{"compound": "La2TiPd3As4", "space_group": "P-4m2", "method": "r2SCAN", "nearest neighbours (Pd–As) [Å]": 2.52, "nearest neighbours (Ti–As) [Å]": 2.61, "nearest neighbours (La–As) [Å]": 3.25}
{"compound": "MnCu6Zn", "space_group": "P-6m2", "method": "r2SCAN", "nearest neighbours (Cu–Cu) [Å]": 2.54, "nearest neighbours (Cu–Zn) [Å]": 2.58, "nearest neighbours (Mn–Cu) [Å]": 2.58}
{"compound": "CsCuH2", "space_group": "R-3m", "method": "r2SCAN", "nearest neighbours (Cu–H) [Å]": 1.69, "nearest neighbours (Cs–H) [Å]": 2.88}
{"compound": "Sr2CuO2IBr", "space_group": "I4mm", "method": "r²SCAN+rVV10", "nearest neighbours (Cu–O) [Å]": 2.00, "nearest neighbours (Sr–O) [Å]": 2.58, "nearest neighbours (Cu–Br) [Å]": 3.04, "nearest neighbours (Sr–I) [Å]": 3.33}
{"compound": "LaAu4InAl2", "space_group": "R-3m", "method": "r2SCAN", "nearest neighbours (Au–Al) [Å]": 2.62, "nearest neighbours (Au–In) [Å]": 2.92, "nearest neighbours (La–Au) [Å]": 3.18}
{"compound": "MnAu3Zn", "space_group": "P21/m", "method": "r2SCAN", "nearest neighbours (Au–Zn) [Å]": 2.72, "nearest neighbours (Mn–Au) [Å]": 2.73}
{"compound": "La2Sb", "space_group": "P4/nmm", "method": "r²SCAN+rVV10", "nearest neighbours (La–La) [Å]": 3.27, "nearest neighbours (La–Sb) [Å]": 3.35}
{"compound": "DyRu2Si2", "space_group": "I4/mmm", "method": "r2SCAN", "nearest neighbours (Ru–Si) [Å]": 2.36, "nearest neighbours (Dy–Ru) [Å]": 3.16}
{"compound": "Sr2RhN2", "space_group": "I4/mmm", "method": "r2SCAN", "nearest neighbours (Rh–N) [Å]": 1.85, "nearest neighbours (Sr–N) [Å]": 2.65}
{"compound": "half-Heusler MnPtSn", "space_group": "F-43m", "method": "r2SCAN", "nearest neighbours (Mn–Pt) [Å]": 2.69, "nearest neighbours (Pt–Sn) [Å]": 2.69}
{"compound": "MnOCl", "space_group": "P21/m", "method": "r²SCAN+U+rVV10", "nearest neighbours (Mn–O) [Å]": 1.92, "nearest neighbours (Mn–Cl) [Å]": 2.26}
{"compound": "TlCrSn2Cl8", "space_group": "P-1", "method": "r²SCAN+U+rVV10", "nearest neighbours (Cr–Cl) [Å]": 2.34, "nearest neighbours (Sn–Cl) [Å]": 2.61, "nearest neighbours (Tl–Cl) [Å]": 3.13}